Simulation summary

3C-SiC (space group F-43m), N on C's site next to interstitial H, 3C polytype, charge 0, C2v symmetry
functional: PBEsol at r2SCAN's lattice
average H–Si bond length over 2 bonds to the defect H: 1.724 Å
average N–Si bond length over 2 bonds to the defect N: 1.859 Å